DFT results

At the ωB97M-V//r2SCAN+rVV10 level, the reaction O-H* + Si(nPr)Cl3 → O-Si(nPr)Cl2* + HCl (Si(nPr)Cl3 = trichloro(propyl)silane) on methylated amorphous SiO2 (a model of SiOCH), with 2.8 Si-CH3 and 1.4 OH per nm² (1.45 nm² cell) (remark: r2SCAN+rVV10 missed its lab check on barriers; one patch of a glass that a learned potential made; the slab may have a lower form) shows an activation barrier (from the adsorbed state) of 1.09 eV and a transition-state energy (relative to the separated reactants) of 0.39 eV.

At the r2SCAN level, an O atom (bonded to 1 In, 1 Ga and 2 Zn; 3.96 Å from the defect) at an O vacancy holding one H (charge +1; as H on metal; the missing O was bonded to 2 In, 1 Ga and 1 Zn; nearest metals Ga at 1.8 Å, In at 2.2 Å, In at 2.6 Å, Zn at 3.6 Å and Zn at 3.7 Å) in a-InGaZnO₄ (low density, 5.53 g/cc) (remark: not checked against measurements; a learned potential made the glass; includes a lasting rearrangement of the glass; without the cell's charged background, about 0.2 eV higher per unit of positive charge; with the core hole its sign may differ) shows an initial-state O 1s binding-energy shift (relative to its element's mean in the defect-free film) of -0.56 eV and an initial-state O 1s binding-energy shift (relative to the same atom without the defect) of 0.01 eV.

According to transition-state theory on optB88-vdW//r2SCAN+rVV10, HfCl4 adsorbed on a full inhibitor layer of (dimethylamino)trimethylsilane (bound by SiMe3(NMe2) + H* → SiC3H9* + C2H7N; 2.5 per nm²) on a-HfO₂ with an OH site density of 6.7 sites/nm² (cell footprint 1.19 nm², gas pressure set to 10 Pa) (remark: not checked against measurements; one patch of a glass that a learned potential made; with estimated vibrations) has a log10 of the equilibrium fractional coverage by the intact molecule, ignoring reactions (250 °C) of -4.0.

According to r2SCAN, a C_Si-As_Si pair in diamond cubic elemental silicon (most favourable atomic arrangement for each defect charge) (remark: the pair may not be bound) has a lowest principal value of the elastic dipole (positive if it expands the crystal) (charge +1, Fermi level at the valence band top) of -12.9 eV, a middle principal value of the elastic dipole (positive if it expands the crystal) (charge +1, Fermi level at the valence band top) of -12.9 eV and a highest principal value of the elastic dipole (positive if it expands the crystal) (charge +1, Fermi level at the valence band top) of -11.4 eV.